Simulation summary

We ran DFT (PBEsol) on MnAu8Cu2 (space group C2/m) and found that its electronic DOS in a window of about ±0.4 eV centered on the Fermi energy is 0.320 states/eV per atom, its spin polarisation near the Fermi level is -7.67 % and its largest atomic spin magnetic moment is 4.021 μB.

We ran DFT (r2SCAN) on Ge substituting for Al in NbAuAl (space group P-6m2) (1 in 12) and found that its electronic DOS in a window of about ±0.4 eV centered on the Fermi energy is 0.590 states/eV per atom.

We ran DFT (r2SCAN) on Mg2IrZn2 (space group C2/c) and found that its formation energy from the elements is -0.29 eV per atom.

When ZrNiCuAl (space group F-43m) is calculated with PET-OMat-S (machine-learned potential), the bulk modulus B is 138 GPa.

We ran DFT (r2SCAN) on C-site Si in Y6In2C (space group Fm-3m) (1/4 substitution) and found that its ΔE_sub is 1.81 eV.

We ran HSEsol on YCo2Ge2 (100) (space group P4/nmm) (d_slab = 8.0 Å) and found that its calculated energy gap is 0.00 eV.

When In-site Ga in ZrNi4In (space group F-43m) (1/4 substitution) is calculated with DFT (r2SCAN), the electronic DOS in a window of about ±0.4 eV centered on the Fermi energy is 0.793 states/eV per atom.

We ran DFT (r2SCAN) on Al-site Hf (site 2 of 2) in D022 VAl3 (1/27 substitution) and found that its electronic DOS in a window of about ±0.4 eV centered on the Fermi energy is 0.283 states/eV per atom.

We ran SG4 on As-site Bi in YZrAs (space group P4/nmm) (1/8 substitution) and found that its ΔE_sub is 1.46 eV.

We ran DFT (r2SCAN) on AgTl3Te2 (100) (space group P2_1/c) (d_slab = 9.9 Å) and found that its calculated lowest direct band-gap energy E_dir is 1.165 eV.

When a neutral vacant Ti site (site 1 of 2) in Ti2PdSi2 (space group C2/m) (supercell of 30 atoms) is calculated with BEEF-vdW, the electronic DOS in a window of about ±0.4 eV centered on the Fermi energy is 0.632 states/eV per atom.

When SrMgZnSb2O8 (space group P3) is calculated with MS2 (remark: doubtful: the cell and its end members may not have kept one structure), the formation energy referenced to the P-3 phases of SrMg2Sb2O8 and SrZn2Sb2O8 is 0.524 meV atom⁻¹.

We ran DFT (r2SCAN) on SrCaPd2CuGe3 (space group P1) and found that its density is 6.407 g/cm^3, its average nearest-neighbour interatomic distance is 2.633 angstrom, its lattice parameter a is 6.127 angstrom, its unit-cell parameter b is 6.133 angstrom, its c is 8.857 angstrom and its average distance from Ca to its 14 nearest neighbors is 3.280 angstrom.

We ran r²SCAN+rVV10 on Te-site As (site 1 of 4) in WSTe (space group P1) (1/8 substitution) and found that its ΔE_sub is 0.45 eV.

We ran PBEsol+D3 on Al3B2As5 (100) (space group Imm2) (d_slab = 3.7 Å) (remark: doubtful: it includes the strain energy of another functional's geometry) and found that its γ_surf is 0.86 J m⁻².

When a (10-10) film of Ta2Co3Sn (about 13 Å thick (on the ordered crystal's own axes), with Ir for the outermost Co) is calculated with DFT (r2SCAN), the electronic DOS in a window of about ±0.2 eV centered on the Fermi energy is 1.088 states/eV per atom.

When ordered GeSe0.5Te0.5 (11-20) (space group R3m) (d_slab = 6.1 Å) is calculated with DFT (LDA) (remark: doubtful: it includes the strain energy of another functional's geometry), the γ_surf is 0.52 J m⁻².

We ran DFT (LDA) on a neutral vacant Zn site in Hg3ZnSe2Te2 (space group Pm) (supercell of 32 atoms) and found that its calculated HOMO-LUMO gap is 0.000 eV.

We ran TM on a neutral vacant P site (next to 3 Cu) in Sr2CoCuP2 (space group P-6m2) (supercell of 24 atoms) and found that its electronic DOS in a window of about ±0.4 eV centered on the Fermi energy is 0.547 states/eV per atom, its spin polarisation near the Fermi level is -34.23 % and its largest atomic spin magnetic moment is 0.949 μB.

We ran DFT (PBEsol) on a neutral vacant O site (site 3 of 3) in BaCrSeO6 (space group C2) (supercell of 27 atoms) and found that its total spin magnetic moment of the cell is 3.999 μB and its largest atomic spin magnetic moment is 1.783 μB.

When a (100) film of RuB2 (about 10 Å thick, with Ir for the outermost Ru) is calculated with hybrid DFT (HSE06), the work function φ is 5.28 eV.

We ran TM on the (100) surface of BaCaCdAs2 (space group Cmc21) (6.6 Å film) (remark: doubtful: it includes the strain energy of another functional's geometry) and found that its γ_surf is 0.95 J m⁻².

We ran MS1 on Ta2WSi2 (space group P4/mbm) and found that its electronic DOS in a window of about ±0.4 eV centered on the Fermi energy is 0.540 states/eV per atom.

When N substituting for S (next to 2 Nb and 1 Ta) in a sheet of HfTaNb2S8 (1 in 24) is calculated with SevenNet-l3i5 (machine-learned potential), the ΔE_sub is 0.59 eV.

When WTiMo2Se8 (space group Imm2) is calculated with optB88-vdW, the electronic DOS in a window of about ±0.4 eV centered on the Fermi energy is 0.333 states/eV per atom.

We ran DFT (r2SCAN) on Hf8In3GaC4 (space group Imm2) and found that its electronic DOS in a window of about ±0.4 eV centered on the Fermi energy is 0.261 states/eV per atom and its formation energy referenced to the P63/mmc phases of Hf2GaC and Hf2InC is 6.751 meV atom⁻¹.

We ran WC on Sc2Pd2Pt2Zn3 (space group Cm) (remark: doubtful: it includes the strain energy of another functional's geometry) and found that its formation energy referenced to the C2/m phases of Sc2Pt4Zn3 and Sc2Pd4Zn3 is -9.585 meV atom⁻¹.

We ran hybrid DFT (HSE06) on Li4Si2Se5S (space group Cm) (remark: doubtful) and found that its electron effective mass m* is 0.52 m_e.

We ran DFT (r2SCAN) on As-site Ge in Ag2VAsO6 (space group P-1) (1/4 substitution) and found that its ΔE_sub is 0.11 eV.

We ran hybrid DFT (HSE06) on a (101) film of Fe8N (about 8 Å thick) and found that its magnetization M is 2.56 Bohr magnetons per atom.

We ran DFT (r2SCAN) on a neutral Bi vacancy (site 1 of 3) in MgBi4O8 (space group P-1) (26-atom cell) and found that its mean outward displacement of first-shell atoms from the defect site is 0.415 angstrom and its maximum atomic displacement in the host lattice is 0.597 angstrom.

When Se-site I in In2GaTe2Se (space group C2) (1/5 substitution) is calculated with DFT (r2SCAN), the ΔE_sub is 0.21 eV.